crystal & symmetry & measured & functional & result \\
\hline
AgAlSiTe4 & #82 & - & r²SCAN and r²SCAN+rVV10 & refractive indices for light polarised (across c) 2.947; refractive indices for light polarised (along c) 2.949 \\
Ag2AlBO4 & #82 & - & r²SCAN & refractive indices for light polarised (across c) 2.048; refractive indices for light polarised (along c) 2.027 \\
AlPSe3S & #1 & - & r²SCAN & refractive indices for light polarised (at θ = 70° from z and φ = 67° from x) 2.367; refractive indices for light polarised (at θ = 77° from z and φ = 162° from x) 2.409; refractive indices for light polarised (at θ = 24° from z and φ = −76° from x) 2.445 \\
Y3CuSiSe7 & #173 & - & r²SCAN & refractive indices for light polarised (across c) 2.845; refractive indices for light polarised (along c) 2.781 \\
AgMgVO4 & #82 & - & r²SCAN & refractive indices for light polarised (across c) 1.820; refractive indices for light polarised (along c) 1.905 \\
CdGeN2 (cadmium germanium nitride) & #33 & - & r²SCAN & refractive indices for light polarised (along a) 2.444; refractive indices for light polarised (along b) 2.483; refractive indices for light polarised (along c) 2.480 \\
C4H12BKO12Sr & P1 & - & r²SCAN & refractive indices for light polarised (at θ = 88° from z and φ = 56° from x) 1.508; refractive indices for light polarised (at θ = 87° from z and φ = 147° from x) 1.572; refractive indices for light polarised (at θ = 4° from z and φ = −73° from x) 1.593 \\
C2H4AgN5O5 & Cc & - & r²SCAN & refractive indices for light polarised (along b) 1.628; refractive indices for light polarised (at θ = 9° from z and φ = 0° from x) 1.665; refractive indices for light polarised (at θ = 81° from z and φ = 180° from x) 1.791 \\
CsErSiS4 & #19 & - & r²SCAN & refractive indices for light polarised (along a) 2.159; refractive indices for light polarised (along b) 2.119; refractive indices for light polarised (along c) 1.953 \\
beta-calcium tetraborate & - & - & r²SCAN & refractive indices for light polarised (along a) 1.736; refractive indices for light polarised (along b) 1.739; refractive indices for light polarised (along c) 1.742 \\
Cd2Ge2AsP3 & #5 & - & r²SCAN & refractive indices for light polarised (at θ = 37° from z and φ = 180° from x) 3.382; refractive indices for light polarised (along b) 3.384; refractive indices for light polarised (at θ = 53° from z and φ = 0° from x) 3.426 \\
CaAl2O4 & P63 & CaAl2O4 (P21/c): refractive index 1.643 (at 589 nm), refractive index 1.643 (at 589 nm, single value) & r²SCAN & refractive indices for light polarised (across c) 1.671; refractive indices for light polarised (along c) 1.656 \\
MgZn4S5 & P3m1 & - & r²SCAN & refractive indices for light polarised (across c) 2.244; refractive indices for light polarised (along c) 2.241 \\
LaY3(BO3)4 & #155 & - & r²SCAN & refractive indices for light polarised (across c) 1.810; refractive indices for light polarised (along c) 1.730 \\
BaSr11Al4O16F4 & #89 & - & r²SCAN & refractive indices for light polarised (across c) 1.799; refractive indices for light polarised (along c) 1.787 \\
GeNb2O6 & #9 & - & r²SCAN & refractive indices for light polarised (at θ = 37° from z and φ = 180° from x) 2.329; refractive indices for light polarised (along b) 2.397; refractive indices for light polarised (at θ = 53° from z and φ = 0° from x) 2.523 \\